GaBAl6P8 in P1 by GFN1-xTB (tight binding) => shear modulus (Hill average) 38.93 GPa, Young's modulus (Hill average) 99.42 GPa, highest zone-centre vibration of the computed cell 473.9 cm⁻¹, energy of mixing from GaAl3P4 and BAl3P4 in the Cc structure 7.874 meV/atom, Poisson's ratio (Hill average) 0.277, Vickers hardness (empirical estimate) 5.878 GPa
VCrH (010) surface in Cm, film thickness 4.3 Å by DFT-PBE (remark: doubtful) => density of states within about 0.2 eV of the Fermi level 0.948 states/eV per atom
BiAlO3 (001) surface in C2/m, film thickness 13.5 Å by revTPSS => electron affinity 3.41 eV
2H-AuAlO2 in P63/mmc, Cd substituting for Al, 1 in 8 by PET-OMat-S (machine-learned potential) => substitution energy 6.30 eV
WN in P63/mmc, Nb substituting for W (site 2 of 2), 1 in 16 by optB88-vdW => density of states within about 0.4 eV of the Fermi level 0.343 states/eV per atom
orthorhombic ZnGeN2 (100) surface in Pna2_1, film thickness 8.2 Å by DFT-PBEsol => mean distance to the nearest neighbour 1.834 Å, distance between the film's outermost nuclei 6.598 Å, shortest distance between two atoms 1.757 Å
Sr2AsF in P4/mmm, Se-for-As substitution (SeAs), -3% biaxial strain in the (001) plane (indexed on the ordered cell), 1 in 8 by DFT-PBEsol => lattice constant a 4.848 Å, lattice constant c 4.098 Å, mean distance from the doped site to its 8 nearest neighbours 3.233 Å, change in volume per atom -0.155 %
MnCoPdNi in Pmm2 by DFT-PBEsol => density of states within about 0.2 eV of the Fermi level 0.850 states/eV per atom, mean Fermi velocity 2.699 10⁵ m/s, spin polarisation near the Fermi level -37.83 %, largest spin moment on one atom 3.228 μB